Calculated properties

Cd2STe (space group I41/amd) by LAK -> heat of formation -0.5 eV atom⁻¹
Ti6SeO5 (space group P-62m, No. 189) by RPA@r2SCAN -> heat of formation -2.2 eV atom⁻¹
TiHfSi (space group Ima2, No. 46) by HSE06 -> heat of formation -0.7 eV atom⁻¹
Pt2RhGe2 (space group P-3m1, No. 164) by PBEsol -> heat of formation -0.3 eV atom⁻¹
GaK3CsI5 (space group P1, No. 1) by PET-MAD-S 1.6 (machine-learned potential) -> heat of formation -1.5 eV atom⁻¹
Tl2Se5 (space group I4/m, No. 87) by PBEsol -> heat of formation -0.1 eV atom⁻¹
TiCa2GeO6 (space group Fm-3m, No. 225) by LDA -> heat of formation -3.1 eV atom⁻¹
PbFe2Sr3O9 (space group P-3m1, No. 164) by HSE06 -> heat of formation -1.9 eV atom⁻¹
InPdO2 (space group P63/mmc, No. 194) by MS2 (remark: doubtful: it includes the strain energy of another functional's geometry) -> heat of formation -1.0 eV atom⁻¹
ZrSi2O6 (space group C2/m) by MACE-MPA-0 (machine-learned potential) -> heat of formation -3.0 eV atom⁻¹
SnBa2OS3 (space group Immm, No. 71) by r2SCAN -> heat of formation -1.9 eV atom⁻¹
ordered Zr0.5Ti0.5TaNb2Ge2 (space group I4mm, No. 107) by AM05 (remark: doubtful: it includes the strain energy of another functional's geometry) -> heat of formation -0.5 eV atom⁻¹